We ran RPBE//rev-vdW-DF2 on Ir(acac)(CO)2 adsorbed on Ir(111) precovered with 11.2 Al per nm² (1.61 nm² cell, acac: acetylacetonate) (remark: the same calculation in rev-vdW-DF2 missed its lab check on clean surfaces; the surface itself rearranges; a bond is so stretched that an adsorbate may be little more than its pieces; the layer rearranges into a higher form than its reference, and a lower one may exist; it may split as it lands; the search may have missed a lower arrangement of the layer; it binds differently on the clean surface) and found that its adsorption energy penalty vs. the clean surface (positive = weaker binding) is -0.94 eV.
When Rh(CH3C(O)CHC(CH2)O)(C2H4)2 adsorbed on Rh(111) precovered with 15.9 Si per nm² (in-plane cell area 1.57 nm²) is calculated with RPBE//rev-vdW-DF2 (remark: the same calculation in rev-vdW-DF2 missed its lab check on clean surfaces; it binds differently on the clean surface), the adsorption energy penalty vs. the clean surface (positive = weaker binding) is 0.12 eV.
We ran optB88-vdW//rev-vdW-DF2 on adsorbed MoCl$_{4}$ on Mo(110) with preadsorbed Cl at 5.3 atoms/nm² (in-plane cell area 1.12 nm²) (remark: the same calculation in rev-vdW-DF2 missed its lab check on clean surfaces; the layer rearranges into a higher form than its reference, and a lower one may exist; it may split as it lands; an adsorbed state may be short-lived) and found that its adsorption energy penalty vs. the clean surface (positive = weaker binding) is 1.48 eV.
When NH3 adsorbed on Ru(0001) precovered with 1.9 chd per nm² (1.59 nm² cell, chd: 1,3-cyclohexadiene) is calculated with r2SCAN+rVV10//rev-vdW-DF2 (remark: the same calculation in rev-vdW-DF2 missed its lab check on clean surfaces; the clean surface's cell may differ in width), the adsorption energy penalty vs. the clean surface (positive = weaker binding) is 0.33 eV.
When Al(CH$_{3}$)$_{2}$Cl(ads) on θ-CuAl$_{2}$(001) (Al-term., 8.2 Cl/nm² preadsorbed) (in-plane cell area 1.46 nm²) is calculated with RPBE//rev-vdW-DF2 (remark: the same calculation in rev-vdW-DF2 missed its lab check on clean surfaces; the surface itself rearranges; it binds differently on the clean surface), the adsorption energy penalty vs. the clean surface (positive = weaker binding) is 0.86 eV.
When atomic Co adsorbed on Co/Si-terminated CoSi(100) precovered with 13.7 Si per nm² (1.17 nm² cell) is calculated with r2SCAN+rVV10//rev-vdW-DF2 (remark: the same calculation in rev-vdW-DF2 missed its lab check on clean surfaces; the energy of spin polarization is rev-vdW-DF2's; the slab's lower magnetic state isn't used), the adsorption energy penalty vs. the clean surface (positive = weaker binding) is -1.63 eV.